Task: estimate the PBEsol result for the (100) face of orthorhombic MgPb intermetallic (Pmma) (8.0 Å thin film).
Answer: mean nearest-neighbour distance 3.168 Å, geometric slab thickness excluding atomic radii 5.267 Å and shortest interatomic distance 3.164 Å

Q: What does r²SCAN give for the (110) surface of AlSb (F-43m) (11.0 Å film)?
A: The mean nearest-neighbour distance is 2.660 Å, the geometric slab thickness excluding atomic radii is 9.240 Å and the shortest interatomic distance is 2.639 Å.

Q: What does PBEsol give for tetragonal Pb3S2Se(110) (I4/mmm) (9.0 Å thin film)?
A: The mean nearest-neighbour distance is 2.881 Å, the geometric slab thickness excluding atomic radii is 5.946 Å and the shortest interatomic distance is 2.828 Å.

Q: What does PBE give for the (111) face of cubic VAg3 intermetallic (Pm-3m) (4.8 Å thin film)?
A: The mean nearest-neighbour distance is 2.798 Å, the geometric slab thickness excluding atomic radii is 2.584 Å and the shortest interatomic distance is 2.798 Å.

Q: What does rev-vdW-DF2 give for an isolated sheet of orthorhombic Ge2SSe (Pmc21) (2-layer)?
A: The mean nearest-neighbour distance is 2.480 Å, the thickness between the outermost atoms is 7.998 Å and the average interlayer distance d is 5.372 Å.

Task: estimate the PBE result for hexagonal tantalum vanadium nitride TaVN2(11-20) (P-6m2) (8.6 Å thin film).
Answer: mean nearest-neighbour distance 2.050 Å, geometric slab thickness excluding atomic radii 7.160 Å and shortest interatomic distance 1.925 Å

Q: What does PBEsol give for the (11-20) face of trigonal GaAlBi2 intermetallic (P3m1) (4.5 Å thin film)?
A: The mean nearest-neighbour distance is 2.704 Å, the geometric slab thickness excluding atomic radii is 2.886 Å and the shortest interatomic distance is 2.693 Å.

Task: estimate the PBEsol result for the (001) face of monoclinic Pt3Pd2 intermetallic (C2/m) (4.4 Å thin film).
Answer: mean nearest-neighbour distance 2.671 Å, geometric slab thickness excluding atomic radii 3.318 Å and shortest interatomic distance 2.662 Å

Task: estimate the PBE result for monoclinic indium gallium nitride In3GaN4(010) (Cm) (3.5 Å thin film).
Answer: mean nearest-neighbour distance 1.964 Å, geometric slab thickness excluding atomic radii 2.764 Å and shortest interatomic distance 1.850 Å

Task: estimate the PBEsol result for the (110) face of cubic TiNbRu2 intermetallic (Fm-3m) (4.4 Å thin film).
Answer: mean nearest-neighbour distance 2.535 Å, geometric slab thickness excluding atomic radii 2.181 Å and shortest interatomic distance 2.533 Å

Q: What does PBEsol give for rocksalt ScP(001) (Fm-3m) (15.8 Å thin film)?
A: The mean nearest-neighbour distance is 2.600 Å, the geometric slab thickness excluding atomic radii is 13.30 Å and the shortest interatomic distance is 2.547 Å.

Q: What does LDA give for monoclinic strontium calcium oxide Sr3Ca2O5(010) (C2/m) (7.0 Å thin film)?
A: The mean nearest-neighbour distance is 2.271 Å, the geometric slab thickness excluding atomic radii is 5.283 Å and the shortest interatomic distance is 2.200 Å.

Task: estimate the r²SCAN result for monoclinic Ga3AlPAs3(010) (Cm) (6.0 Å thin film).
Answer: mean nearest-neighbour distance 2.394 Å, geometric slab thickness excluding atomic radii 4.484 Å and shortest interatomic distance 2.325 Å

Task: estimate the PBEsol result for rhombohedral indium copper oxide InCu3O2(0001) (R-3m) (13.0 Å thin film).
Answer: mean nearest-neighbour distance 1.931 Å, geometric slab thickness excluding atomic radii 10.73 Å and shortest interatomic distance 1.820 Å

Task: estimate the r²SCAN result for the (010) surface of CrB4 (Pnnm) (5.4 Å film).
Answer: mean nearest-neighbour distance 1.738 Å, geometric slab thickness excluding atomic radii 4.604 Å and shortest interatomic distance 1.612 Å

Q: What does PBE give for a (110) slab of Ta (~9 Å thick, outermost Ta replaced by Ti)?
A: The mean nearest-neighbour distance is 2.733 Å, the thickness between the outermost atoms is 6.710 Å and the separation between a replacement atom and the closest atom in the rest of the thin film is 2.733 Å.

Q: What does PBEsol give for a (111) slab of Mg3Cd intermetallic (~13 Å thick, outermost Cd replaced by Al)?
A: The mean nearest-neighbour distance is 3.066 Å, the thickness between the outermost atoms is 10.26 Å and the separation between a replacement atom and the closest atom in the rest of the thin film is 3.012 Å.

Q: What does PBE give for B2 TiCo(110) (6.3 Å thin film)?
A: The mean nearest-neighbour distance is 2.497 Å, the geometric slab thickness excluding atomic radii is 4.292 Å and the shortest interatomic distance is 2.404 Å.

Q: What does PBEsol give for CaF2-type PtAl2(110) (6.3 Å thin film)?
A: The mean nearest-neighbour distance is 2.509 Å, the geometric slab thickness excluding atomic radii is 4.023 Å and the shortest interatomic distance is 2.495 Å.

Task: estimate the PBEsol result for hexagonal Na3Bi(0001) (P63/mmc) (19.3 Å thin film).
Answer: mean nearest-neighbour distance 3.156 Å, geometric slab thickness excluding atomic radii 17.45 Å and shortest interatomic distance 3.122 Å

Q: What does PBE give for a (100) slab of titanium silicide TiSi (~7 Å thick, outermost Ti replaced by Zr)?
A: The mean nearest-neighbour distance is 2.682 Å, the thickness between the outermost atoms is 5.833 Å and the separation between a replacement atom and the closest atom in the rest of the thin film is 2.748 Å.

Task: estimate the PBE result for the (11-20) surface of SnPb3C2Ge2 (P3m1) (10.3 Å film).
Answer: mean nearest-neighbour distance 2.442 Å, geometric slab thickness excluding atomic radii 9.756 Å and shortest interatomic distance 2.224 Å

Task: estimate the PBEsol result for tetragonal palladium fluoride PdF4(100) (I41md) (9.9 Å thin film).
Answer: mean nearest-neighbour distance 1.897 Å, geometric slab thickness excluding atomic radii 9.494 Å and shortest interatomic distance 1.855 Å

Task: estimate the rev-vdW-DF2 result for an isolated sheet of monoclinic CrMnP2S6 (C2) (number of layers: 1).
Answer: mean nearest-neighbour distance 2.150 Å, thickness between the outermost atoms 3.089 Å and lattice parameter a 5.893 Å